DFT results

With r²SCAN, we obtain for an O atom (bonded to 2 Ga and 2 Zn; 2.90 Å from the defect) at interstitial H (charge +1; as a hydroxyl; nearest metals Ga at 2.4 Å, Zn at 2.5 Å, Zn at 2.5 Å, Ga at 2.6 Å and Ga at 2.8 Å) in amorphous Ga-Zn oxide (Ga:Zn = 5:1) (remark: such values missed their lab check; a learned potential made the glass) a ¹⁷O quadrupolar coupling constant C_Q of 3.74 MHz and an asymmetry parameter of the nuclear quadrupole interaction of 0.69.
With r²SCAN, we obtain for an O atom (bonded to 1 Ga and 2 Zn; 2.68 Å from the defect) at interstitial H (charge -1; as H on metal; nearest metals Zn at 1.7 Å, Ga at 1.8 Å, Zn at 3.1 Å, Zn at 3.2 Å and Ga at 3.2 Å) in Ga-Zn-O in the amorphous phase (Ga:Zn at. ratio 1:1) (remark: such values missed their lab check; a learned potential made the glass; usually not the lowest form at this charge) a ¹⁷O quadrupolar coupling constant C_Q of 4.38 MHz and an asymmetry parameter of the nuclear quadrupole interaction of 0.65.
With LAK on r2SCAN geometries, we obtain for an O atom (bonded to 1 In and 2 Ga; 3.86 Å from the defect) at an O vacancy with one H 2.8 Å away (charge -1; as H on metal; the missing O was bonded to 2 Ga and 2 Zn; the metals nearest to the vacant site are Ga at 1.5 Å, Ga at 1.6 Å, Zn at 2.5 Å, Zn at 2.8 Å and Ga at 3.6 Å) in low-density a-InGaZnO4 model with ρ = 5.24 g·cm⁻³ (remark: such values missed their lab check; a learned potential made the glass; metals trap two of the electrons, and in HSE06 such forms are almost never as stable as charge +1) a ¹⁷O quadrupolar coupling constant C_Q of 4.55 MHz.
With r2SCAN with semicore states, we obtain for an O atom (bonded to 2 Ga and 1 Zn at 1.79 to 2.02 Å) in Ga-Zn-O in the amorphous phase (Ga:Zn at. ratio 2:1) (no defects, quench #5) (remark: such values missed their lab check; a learned potential made the glass) a ¹⁷O quadrupolar coupling constant C_Q of 5.51 MHz.
Calculations on an O atom (bonded to 3 In and 1 Ga; 3.55 Å from the defect) at interstitial H (charge +1; as a hydroxyl; nearest metals Ga at 2.3 Å, Ga at 2.5 Å, Ga at 2.7 Å, In at 2.9 Å and In at 3.1 Å) in In-Ga-O in the amorphous phase (In:Ga at. ratio 1:5) with HSE06 on r2SCAN geometries (remark: such values missed their lab check; a learned potential made the glass) yield a ¹⁷O quadrupolar coupling constant C_Q of 2.60 MHz.
With r²SCAN, we obtain for an O atom (bonded to 1 In and 2 Ga; 3.21 Å from the defect) at interstitial H (charge -1; as a hydroxyl; nearest metals Ga at 2.5 Å, In at 2.7 Å, Ga at 2.9 Å, In at 2.9 Å and Ga at 3.1 Å) in non-crystalline In–Ga–Zn oxide with [In]:[Ga]:[Zn] = 2:3:1 (remark: such values missed their lab check; a learned potential made the glass; metals trap two of the electrons, and in HSE06 such forms are almost never as stable as charge +1) a ¹⁷O quadrupolar coupling constant C_Q of 4.59 MHz and an asymmetry parameter of the nuclear quadrupole interaction of 0.35.
With HSE06 on r2SCAN geometries, we obtain for an O atom (bonded to 1 In and 2 Ga; 3.88 Å from the defect) at interstitial H (charge -1; as a hydroxyl; nearest metals Ga at 2.3 Å, Ga at 2.4 Å, In at 2.6 Å, In at 2.8 Å and Ga at 3.0 Å) in In-Ga-O in the amorphous phase (In:Ga at. ratio 2:1) (remark: such values missed their lab check; a learned potential made the glass; it may ionize in a larger cell; metals trap two of the electrons, and in HSE06 such forms are almost never as stable as charge +1; includes a lasting rearrangement of the glass) a ¹⁷O quadrupolar coupling constant C_Q of 4.78 MHz.
With r2SCAN with semicore states, we obtain for an O atom (bonded to 1 In and 3 Ga at 1.89 to 2.45 Å) in In-Ga-O in the amorphous phase (In:Ga at. ratio 1:2) (no defects, quench #7) (remark: such values missed their lab check; a learned potential made the glass) a ¹⁷O quadrupolar coupling constant C_Q of 3.31 MHz.
With HSE06 on r2SCAN geometries, we obtain for an O atom (bonded to 2 Ga and 1 Zn; 3.05 Å from the defect) at interstitial H (charge +1; as a hydroxyl; nearest metals Zn at 2.5 Å, Ga at 2.5 Å, Ga at 2.6 Å, Zn at 2.6 Å and Ga at 2.7 Å) in non-crystalline In–Ga–Zn oxide with [In]:[Ga]:[Zn] = 1:4:1 (remark: such values missed their lab check; a learned potential made the glass) a ¹⁷O quadrupolar coupling constant C_Q of 5.94 MHz.
With HSE06 on r2SCAN geometries, we obtain for an O atom (bonded to 1 In and 3 Zn; 3.21 Å from the defect) at an O vacancy holding one H (charge +1; as H on metal; the missing O was bonded to 2 In and 2 Zn; nearest metals Zn at 1.9 Å, In at 2.1 Å, In at 2.2 Å, Zn at 2.3 Å and Zn at 3.0 Å) in In-Zn-O in the amorphous phase (In:Zn at. ratio 1:1) (remark: such values missed their lab check; a learned potential made the glass) a ¹⁷O quadrupolar coupling constant C_Q of 2.95 MHz.
With r²SCAN, we obtain for an O atom (bonded to 4 In; 3.96 Å from the defect) at two interstitial H from a split H2 (charge 0; as one H on metal and a hydroxyl; the metals nearest to either H are In at 1.8 Å, Zn at 2.3 Å, In at 2.6 Å, In at 2.8 Å and In at 3.2 Å) in In-Zn-O in the amorphous phase (In:Zn at. ratio 5:1) (remark: such values missed their lab check; a learned potential made the glass) a ¹⁷O quadrupolar coupling constant C_Q of 1.84 MHz and an asymmetry parameter of the nuclear quadrupole interaction of 0.21.
With LAK on r2SCAN geometries, we obtain for an O atom (bonded to 2 In and 1 Ga; 2.56 Å from the defect) at an O vacancy (charge 0; the missing O was bonded to 1 In and 2 Ga; nearest metals Ga at 1.5 Å, Ga at 1.6 Å, In at 2.3 Å, Zn at 2.9 Å and Zn at 2.9 Å) in non-crystalline In–Ga–Zn oxide with [In]:[Ga]:[Zn] = 1:2:1 (remark: such values missed their lab check; a learned potential made the glass) a ¹⁷O quadrupolar coupling constant C_Q of 6.47 MHz.
Calculations on an O atom (bonded to 4 Ga at 1.83 to 2.31 Å) in amorphous Ga2O3 (defect-free, quenched sample 5) with LAK on r2SCAN geometries (remark: such values missed their lab check; a learned potential made the glass) yield a ¹⁷O quadrupolar coupling constant C_Q of -3.16 MHz.